{"compound": "Ba3GeO", "space_group": "P42/nmc", "method": "r²SCAN+rVV10", "mass density [g/cm³]": 5.46, "cohesion energy [eV/atom]": 4.27}
{"compound": "Cu₃NiTe₈", "space_group": "R3̄", "method": "DFT (r2SCAN)", "mass density [g/cm³]": 7.36, "formation energy ΔE_cp relative to the most competing phases [meV/atom]": 53, "cohesion energy [eV/atom]": 2.92, "D(E_F) [per eV per atom]": 0.49}
{"compound": "Fe₁₃Pt₃", "space_group": "Amm2", "method": "DFT (r2SCAN)", "mass density [g/cm³]": 10.76, "formation energy ΔE_cp relative to the most competing phases [meV/atom]": 33, "cohesion energy [eV/atom]": 4.99, "D(E_F) [per eV per atom]": 0.53}
{"compound": "LiScPt₂", "space_group": "Fm3̄m", "method": "DFT (r2SCAN)", "mass density [g/cm³]": 11.83, "formation energy ΔE_cp relative to the most competing phases [meV/atom]": 36, "cohesion energy [eV/atom]": 5.26, "D(E_F) [per eV per atom]": 0.38}
{"compound": "Fe₇Ga₃", "space_group": "C2/m", "method": "DFT (r2SCAN)", "mass density [g/cm³]": 8.06, "formation energy ΔE_cp relative to the most competing phases [meV/atom]": 18, "cohesion energy [eV/atom]": 4.22, "D(E_F) [per eV per atom]": 0.42}
{"compound": "Er₈Os₅Cu₃", "space_group": "Pmm2", "method": "DFT (r2SCAN)", "mass density [g/cm³]": 11.75, "formation energy ΔE_cp relative to the most competing phases [meV/atom]": 104, "D(E_F) [per eV per atom]": 0.70}
{"compound": "Zr₃Be₄Si₂", "space_group": "P3̄m1", "method": "DFT (r2SCAN)", "mass density [g/cm³]": 4.76, "formation energy ΔE_cp relative to the most competing phases [meV/atom]": 46, "cohesion energy [eV/atom]": 5.20, "D(E_F) [per eV per atom]": 0.31}
{"compound": "Li2Pt2Ti2O9", "space_group": "P-3c1", "method": "DFT (r2SCAN)", "mass density [g/cm³]": 6.84, "formation energy ΔE_cp relative to the most competing phases [meV/atom]": 56, "cohesion energy [eV/atom]": 5.30}
{"compound": "B2 YAg", "method": "DFT (r2SCAN)", "mass density [g/cm³]": 6.86, "formation energy ΔE_cp relative to the most competing phases [meV/atom]": -43, "cohesion energy [eV/atom]": 3.82, "D(E_F) [per eV per atom]": 0.56}
{"compound": "Ba2Sr3O(O2)4", "space_group": "I4/mmm", "method": "DFT (r2SCAN)", "mass density [g/cm³]": 5.14, "formation energy ΔE_cp relative to the most competing phases [meV/atom]": 51, "cohesion energy [eV/atom]": 4.67}
{"compound": "NaAg₂Mg₂Ga₃S₈", "space_group": "P2", "method": "DFT (r2SCAN)", "mass density [g/cm³]": 3.51, "formation energy ΔE_cp relative to the most competing phases [meV/atom]": 44, "cohesion energy [eV/atom]": 3.62}
{"compound": "KTaO₃", "space_group": "Pm3̄m", "method": "DFT (r2SCAN)", "mass density [g/cm³]": 7.01, "cohesion energy [eV/atom]": 6.39, "experiment": "density = 7.013 g/cm³ (perovskite type, X-ray cell volume)"}
{"compound": "Na₅TlO₄", "space_group": "Pbca", "method": "DFT (r2SCAN)", "mass density [g/cm³]": 4.13, "formation energy ΔE_cp relative to the most competing phases [meV/atom]": -41, "cohesion energy [eV/atom]": 3.22}
{"compound": "inverse spinel Cd2SnO4", "space_group": "Imma", "method": "DFT (r2SCAN)", "mass density [g/cm³]": 6.90, "formation energy ΔE_cp relative to the most competing phases [meV/atom]": 27, "cohesion energy [eV/atom]": 3.89}
{"compound": "PtAuSn₂", "space_group": "P3̄m1", "method": "r²SCAN+rVV10", "mass density [g/cm³]": 12.34, "formation energy ΔE_cp relative to the most competing phases [meV/atom]": 10, "cohesion energy [eV/atom]": 4.58, "D(E_F) [per eV per atom]": 0.44}
{"compound": "Sr₂TaN₃", "space_group": "Cmc2₁", "method": "DFT (r2SCAN)", "mass density [g/cm³]": 5.86, "formation energy ΔE_cp relative to the most competing phases [meV/atom]": -156, "cohesion energy [eV/atom]": 5.68}
{"compound": "Ca₇Pb₂Ge₇F₄₈", "space_group": "R3", "method": "DFT (r2SCAN)", "mass density [g/cm³]": 3.53, "formation energy ΔE_cp relative to the most competing phases [meV/atom]": 35, "cohesion energy [eV/atom]": 4.54}
{"compound": "FeCo₂Ni", "space_group": "F4̄3m", "method": "DFT (r2SCAN)", "mass density [g/cm³]": 8.64, "formation energy ΔE_cp relative to the most competing phases [meV/atom]": 133, "cohesion energy [eV/atom]": 4.68, "D(E_F) [per eV per atom]": 1.45}
{"compound": "Sr₈CoMn₇Se₈O₄₈", "space_group": "P312", "method": "r²SCAN+U", "mass density [g/cm³]": 4.68, "formation energy ΔE_cp relative to the most competing phases [meV/atom]": 88}
{"compound": "Sc₂ZrGa", "space_group": "P3̄m1", "method": "DFT (r2SCAN)", "mass density [g/cm³]": 4.94, "formation energy ΔE_cp relative to the most competing phases [meV/atom]": 29, "cohesion energy [eV/atom]": 4.53, "D(E_F) [per eV per atom]": 0.83}
{"compound": "K₃VS₄", "space_group": "Pnma", "method": "r²SCAN+rVV10", "mass density [g/cm³]": 2.29, "formation energy ΔE_cp relative to the most competing phases [meV/atom]": -75, "cohesion energy [eV/atom]": 3.89}
{"compound": "Ba₂(O₂)₂·H₂O", "space_group": "Fmm2", "method": "DFT (r2SCAN)", "mass density [g/cm³]": 4.49, "formation energy ΔE_cp relative to the most competing phases [meV/atom]": 99, "cohesion energy [eV/atom]": 4.23}
{"compound": "LiZn₄Ga", "space_group": "P2₁/m", "method": "r²SCAN+rVV10", "mass density [g/cm³]": 6.63, "formation energy ΔE_cp relative to the most competing phases [meV/atom]": 31, "cohesion energy [eV/atom]": 2.01, "D(E_F) [per eV per atom]": 0.22}
{"compound": "CaLu2O4", "space_group": "Cmcm", "method": "DFT (r2SCAN)", "mass density [g/cm³]": 8.08, "formation energy ΔE_cp relative to the most competing phases [meV/atom]": 44, "cohesion energy [eV/atom]": 6.79, "experiment": "CaLu2O4 (CaFe2O4 type, Pnma): density = 8.09 g/cm³ (single crystal, X-ray diffraction)"}
{"compound": "BaAlON", "space_group": "Cmce", "method": "r²SCAN+rVV10", "mass density [g/cm³]": 5.12, "formation energy ΔE_cp relative to the most competing phases [meV/atom]": 63, "cohesion energy [eV/atom]": 5.60}
{"compound": "Bi₂Mo₃O₁₂", "space_group": "P4̄", "method": "r²SCAN+rVV10", "mass density [g/cm³]": 6.19, "formation energy ΔE_cp relative to the most competing phases [meV/atom]": 43, "cohesion energy [eV/atom]": 5.25, "experiment": "Bi2Mo3O12 (tetragonal): density = 6.07 g/cm³ (298 K)"}
{"compound": "ThC", "space_group": "P6₃/mmc", "method": "DFT (r2SCAN)", "mass density [g/cm³]": 10.54, "formation energy ΔE_cp relative to the most competing phases [meV/atom]": 34, "cohesion energy [eV/atom]": 7.16, "D(E_F) [per eV per atom]": 0.52, "experiment": "ThC (Fm-3m): cohesive energy = 1435 kJ/mol, or 7.436 eV per atom (heats of formation); ThC (cubic, Fm-3m): density = 10.67 g/cm³ (theoretical)"}
{"compound": "Mg₆Nb₂₁C₂₆", "space_group": "Fm3̄m", "method": "DFT-LDA", "mass density [g/cm³]": 6.83, "formation energy ΔE_cp relative to the most competing phases [meV/atom]": 117, "D(E_F) [per eV per atom]": 0.36}
{"compound": "YNi₄Sn", "space_group": "F4̄3m", "method": "DFT (r2SCAN)", "mass density [g/cm³]": 8.58, "formation energy ΔE_cp relative to the most competing phases [meV/atom]": 49, "cohesion energy [eV/atom]": 4.66, "D(E_F) [per eV per atom]": 0.82}
{"compound": "CoTa₂F₁₂·2H₂O", "space_group": "P1̄", "method": "r²SCAN+rVV10", "mass density [g/cm³]": 4.54, "formation energy ΔE_cp relative to the most competing phases [meV/atom]": 3, "cohesion energy [eV/atom]": 4.91}
{"compound": "Sc₃GaO₆", "space_group": "R3̄", "method": "DFT (r2SCAN)", "mass density [g/cm³]": 4.39, "formation energy ΔE_cp relative to the most competing phases [meV/atom]": 11, "cohesion energy [eV/atom]": 6.60}
{"compound": "W₉FeAl", "space_group": "R3m", "method": "DFT (r2SCAN)", "mass density [g/cm³]": 16.96, "formation energy ΔE_cp relative to the most competing phases [meV/atom]": 92, "cohesion energy [eV/atom]": 7.22, "D(E_F) [per eV per atom]": 0.34}